{"formula": "AlGa3PAs2Sb", "sg": "P1", "xc": "SevenNet-0+D3(BJ) (machine-learned potential)", "bulk modulus B_0 [GPa]": 66}